H-containing amorphous SiBCN (8 at.% H, simulated as Si₂₈B₂₄N₅₄C₈H₁₀), reaction B-N + HF → B-F + H-N of one molecule with one B-N bond, at one 1.45 Å bond picked for a low transition state and for a low product, with the attacked B bonded to 3 N, and the leaving N to 1 H and 2 B at angles of 104° and 118° to the bond; r²SCAN+rVV10 (remark: the glass is a bond-switching model; this glass's gap and easiest reactions may be those of defects; the attacked bond doesn't fully break); ZPE(products) − ZPE(free reactant molecule) − ZPE(empty glass): 0.16 eV
amorphous form of InGaZnO₄, O atom (neighbours Zn at 1.90 Å (which has 3 O), Zn at 2.00 Å (4 O), In at 2.17 Å (5 O); 2.03 Å from the defect) at an O vacancy (charge +2; the missing O was bonded to 1 In and 3 Zn; nearest metals Zn at 2.2 Å, In at 2.2 Å, Zn at 2.4 Å, Zn at 2.5 Å and Zn at 3.3 Å), broadening of 1 eV, energy axis shifted so the ZnO peak matches experiment; LAK with a full core hole on r²SCAN geometries (remark: not checked against measurements; a learned potential made the glass); X-ray absorption cross-section σ at O K-edge peak 1 of 3: 1.23 Mb; cross section at the 2nd of 3 maxima in the O K-edge NEXAFS: 0.69 Mb; O K-edge absorption cross section at the 3rd of 3 peaks: 0.37 Mb
monoclinic (P21/c) ZrO2 with Pb on 6.25% of the cation sites and compensating vacancies on 3.12% of the O sites, stress-free, one quasi-random Zr30Pb2O62 cell; r²SCAN (remark: not checked against measurements); energy above the polar orthorhombic phase (Pca2_1): -14.9 meV per formula unit
Mn-decorated Σ3(111)/[1-10] coherent twin GB in fcc-Cu, replacing Cu, 3.01 solute atoms per nm²; LDA (remark: the solute's site lies off the boundary plane); magnetic moment of the Mn solute: 3.35 μB
hydroxylated monoclinic HfO₂(-111) slab carrying 2.3 bridging and 2.3 terminal OH groups per square nanometer, band of the bend of OH bonded to two Hf (mixed with the skeletal bend at OH bonded to two Hf; symmetric Hf-O stretch of OH bonded to two Hf; the 5th highest in wavenumber of 5 such; 2 modes per cell) at the reacting site after the step O-H* + HfBr4 → O-HfBr3* + HBr, lateral cell size 1.3 nm²; r²SCAN+rVV10 (remark: such values missed their lab check in r2SCAN+rVV10; the product may have lower forms; less sure, as it couples to atoms that were held); intensity-weighted band centre (harmonic): 488 cm^-1; harmonic band position after H → D exchange: 438 cm^-1
gaseous TiCl3(acac), name: (acetylacetonato)trichlorotitanium; ωB97X-D3(BJ); minimum bond angle θ(Cl–Ti–O): 87 °; largest chlorine–titanium–oxygen bond angle: 172 °; O–Ti–O angle: 82 °
Co interstitial in a-SiOCN with 11% H, net charge +1, mean of the cells; r²SCAN (remark: the glass is a bond-switching model); QTAIM charge of Co at the transition state of migration: 0.77 e; transition-state total magnetic moment for migration: 2 μB; nearest-neighbor distance of Co at the transition state of migration: 1.99 Å; glass strain energy at the top of the migration barrier: 0.55 eV
gas-phase reaction Sc(nPr)Cl2 → ScCl2 + nPr; ωB97M(2)//PBE0-D3(BJ) (remark: not checked against measurements); bond dissociation enthalpy at 298 K: 287.1 kJ mol⁻¹
the reaction chain-C6* → CCCC* + C2* on Al/Sc-terminated Al3Sc(111), chain-C6: a chain of bare carbon atoms; r²SCAN+rVV10//rev-vdW-DF2 (remark: the same calculation in rev-vdW-DF2 missed its lab check); ETS − EIS, with the adsorbed reactant as initial state: 1.14 eV
formation of [Si(C₆H₄O₂)₃]²⁻ and 2 H₂O from [Si(C₆H₄O₂)₂(OH)₂]²⁻ and C₆H₆O₂ in aqueous solution, ligand, in any protonation state: catecholate; PBE0-D3(BJ)/SMD//B3LYP-D4 with no outer waters (remark: not checked against measurements, and ωB97M-V/SMD's mean absolute error on binding constants is 8.1 log units); common logarithm of the reaction equilibrium constant at 25 °C: 9.3
gas-phase reaction HMe-amd → CH3NC(CH3)NCH2 + H2, HMe-amd: N,N'-dimethylacetamidine; ωB97M-V//PBE0-D3(BJ) (remark: not checked against measurements); ΔrH(298 K): 139.8 kJ mol⁻¹
orthorhombic ScSi (scandium monosilicide) [Cmcm, No. 63], (130) face, outer planes as cut: Sc/Sc/Si/Si at depths of 0.0/0.4/0.8/2.1 Å, axes: 4.0 × 9.9 × 3.7 Å; optB88-vdW//rev-vdW-DF2 (remark: not checked against measurements); WF: 3.61 eV
silicon (100)-(2×1) surface with one OH group and one hydrogen atom per dimer and the groups lined up on one side of the row, band of the O-H stretch of OH bonded to Hf and Si (one mode per cell) at the reacting site after the step O-H* + HfCl4 → O-HfCl3* + HCl, lateral cell size 1.2 nm²; r²SCAN+rVV10 (remark: the product may have lower forms); harmonic wavenumber: 3684 cm^-1; band position with Morse anharmonic correction: 3492 cm^-1; harmonic band position after H → D exchange: 2681 cm^-1
amorphous ternary oxide containing indium and gallium in a mole ratio of 1 to 2, O atom (bonded to 3 Ga; 2.44 Å from the defect) at an O vacancy holding two H (charge +2; as one H on metal and a hydroxyl; the missing O was bonded to 4 Ga; nearest metals Ga at 1.8 Å, Ga at 2.0 Å, Ga at 2.2 Å, Ga at 2.2 Å and Ga at 3.3 Å); LAK on r²SCAN geometries (remark: such values missed their lab check; a learned potential made the glass); oxygen-17 quadrupolar coupling C_Q: 5.05 MHz
the reaction Si(CH3)3(OC(CF3)(CHC(CF3)(O)))* → Si(CH3)2(OC(CF3)(CHC(CF3)(O)))* + CH3* on Ru(0001); rev-vdW-DF2; Si-C bond length in the transition state (breaking bond): 2.01 Å; rigid-slab imaginary frequency at the first-order saddle point, given as a positive number: 192 cm^-1; transition-state net Bader charge of the adsorbate: -1.06 e; ZPVE correction to the forward barrier height: -0.04 eV
atomic F on the Si-terminated tetragonal MoSi2(112) surface, 1.2 F atoms/nm², most stable site; r²SCAN+rVV10 on rescaled rev-vdW-DF2 geometries (remark: the same calculation in rev-vdW-DF2 missed its lab check on pure metals); adsorption energy (F taken from gaseous HF minus ½ H2, negative if exothermic): -1.91 eV
gas-phase dissociative ionization e⁻ + GeCl2(OEt) → GeCl2⁺ + OEt + 2 e⁻; PBE0-D3(BJ)//ωB97X-D3(BJ) (remark: not checked against measurements; a structure keeps a stray imaginary mode); 0 K thermochemical limit for the reaction: 11.64 eV
the reaction Ta(CH3O)N* → Ta(CH3O)* + N* on N-terminated ε-TaN(10-11); harmonic transition-state theory on rev-vdW-DF2 (remark: this method missed its lab check on barriers; the saddle has no imaginary mode on a rigid slab); log10(kf/s⁻¹) at 200 °C: -1.1; log10(kf/s⁻¹) at 300 °C: 1.4; log10(kf/s⁻¹) at 400 °C: 3.1; base-10 logarithm of the per-site reverse rate constant in s⁻¹ at 300 °C and unit coverages: 9.1
gaseous Ru(NH3), name: ammineruthenium; ωB97M-V//ωB97X-D3(BJ) (remark: a ground state's spin is unsure); E(cation//cation) − E(cation//neutral): -0.14 eV; energy change of the anion on relaxation from the neutral geometry (anion consists of weakly bound fragments): -0.24 eV
amorphous ternary oxide containing indium and zinc in a mole ratio of 1 to 3, Zn atom (neighbours O at 1.94, 1.96 and 1.97 Å; nearest metal Zn at 2.69 Å; 2.0 Å from the defect) at an O vacancy (charge +1; the missing O was bonded to 4 Zn; nearest metals Zn at 1.7 Å, Zn at 2.0 Å, Zn at 2.4 Å, Zn at 2.5 Å and Zn at 3.4 Å); r²SCAN (remark: a learned potential made the glass; this form is never the stable one in HSE06); Ns↑ − Ns↓ in the atom's PAW sphere: 0.036 electrons; p-projected spin density integrated over the atomic PAW sphere: 0.043 electrons; d component of the site-projected spin magnetisation (PAW sphere): 0.010 electrons
gaseous ZrCl2(OEt), name: dichloro(ethoxo)zirconium; B2GP-PLYP-D3(BJ)//ωB97X-D3(BJ) (remark: not checked against measurements); IP_vert: 7.24 eV; IP_ad: 7.01 eV; vertical electron affinity (VEA): 0.84 eV; adiabatic electron affinity EA_ad: 0.90 eV; anion VDE: 0.96 eV
an isolated pair of neutral H and S atoms, lowest electronic state found; scalar-relativistic r²SCAN; energy of the HOMO with the atoms 0.05 Å apart: -8.33 eV; energy of the HOMO with the atoms 0.07 Å apart: -8.23 eV; energy of the HOMO with the atoms 0.1 Å apart: -8.10 eV; energy of the HOMO with the atoms 0.125 Å apart: -8.05 eV; energy of the HOMO with the atoms 0.15 Å apart: -8.02 eV; energy of the HOMO with the atoms 0.2 Å apart: -8.01 eV
monoclinic HfZrO₄ (HZO) [Pc, No. 7], Ag-for-Hf substitution, alloy with ordered site occupancies, energetically preferred defect structure taken separately for each charge; DD-r²SCAN (remark: not checked against measurements); relaxation volume for q = -1, EF at the VBM: 1.1 Å³; relaxation volume for q = -1, EF at the CBM: -1.1 Å³; dΔE_f/dε for (001) in-plane biaxial strain (positive in tension), q = -1, εF = 0 at the VBM: 54 meV/%; formation energy strain slope, uniaxial tension ∥ [100], q = -1, EF − E_VBM = 0: 8 meV/%
gas-phase dissociation Si(OMe)2(OiPr)⁺ → Si(OMe)2 + OiPr⁺ (rearranged); ωB97M-V//ωB97X-D3(BJ) (remark: not checked against measurements); energy change on dissociation at 0 K: 2.48 eV